Simulation summary

We ran HLE17 on N substituting for O in a sheet of TeO3 (1 in 24) (remark: doubtful) and found that its electron affinity (EA) is 8.45 eV.